compound; space group; case; method; remark; formation energy from the elements [eV per atom]
cubic Ti6Ga2O; Fm-3m, no. 225; -; MACE-MPA-0 (machine-learned potential); -; -0.91
Mo3Al2C; P4132; -; GGA-PBEsol; -; -0.21
cubic Ca2RuAlO6; Fm-3m, no. 225; -; HSE06 hybrid DFT; not the ground state; -2.37
Ga4GeSb2Te; I-42m; -; HSE06 hybrid DFT; -; -0.25
monoclinic Ti6V2FePt3N3; C2/m, no. 12; -; rMS-RPBEl; doubtful: it includes the strain energy of another functional's geometry; -1.03
monoclinic Sc2Zr2N3; C2/m, no. 12; -; GGA-PBEsol; -; -1.75
AgBSe2; P-1; -; DFT-LDA; doubtful: it includes the strain energy of another functional's geometry; 0.07
rhombohedral Pb3Sn2Se2Te3; R3m, no. 160; -; PET-OMat-S (machine-learned potential); -; -0.42
monoclinic CdTaNbO6; Cm, no. 8; -; r2SCAN meta-GGA; -; -2.69
rhombohedral Hf3TiTe8; R-3m, no. 166; 2D sheet, 1L; HSE06+D3(BJ); doubtful: it includes the strain energy of another functional's geometry; -0.72
BeGeN2; Pna21; -; GGA-PBEsol; -; -0.74
Cu2HgGeS2Te2; Fmm2; -; SG4; doubtful: it includes the strain energy of another functional's geometry; -0.13